Simulation summary

Zr_Al (6-fold site) in Cu₂Al₃ (P-3m1) (1 in 27) was studied in HSE06, where its density of states within about 0.4 eV of the Fermi energy equals 0.259 states/eV per atom. Within r2SCAN, Ni_Cu in Sc₄ZrCu (P4/mmm) (1 in 4) is found to have a density of states within about 0.4 eV of the Fermi energy of 1.202 states/eV per atom. Ni₄InAuZn₂ (Cmmm) was studied in EV93, where its density of states within about 0.4 eV of the Fermi energy equals 0.507 states/eV per atom. Within r2SCAN, C substituting for O (4-fold site) in Ca5Ir3O12 (P-62m) (1 in 24) is found to have a density of states within about 0.4 eV of the Fermi energy of 0.438 states/eV per atom. Neutral V_C (site 3 of 3) in Ti₅Nb₃C₄ (Cm) (24-atom cell) was studied in r2SCAN+rVV10, where its density of states within about 0.4 eV of the Fermi energy equals 0.653 states/eV per atom. Within MS-PBEl, SrPd₂GaSi (P4/nmm) is found to have a density of states within about 0.4 eV of the Fermi energy of 0.535 states/eV per atom. Mn_Cr in CrPt₂Pd (P4/mmm) (1 in 8) was studied in HSE06, where its density of states within about 0.4 eV of the Fermi energy equals 0.668 states/eV per atom, its spin polarisation near the Fermi level equals 40.89 % and its largest atomic spin magnetic moment equals 4.441 μB. Within optPBE-vdW, TiNbCo₆ (P-6m2) is found to have a density of states within about 0.4 eV of the Fermi energy of 1.300 states/eV per atom.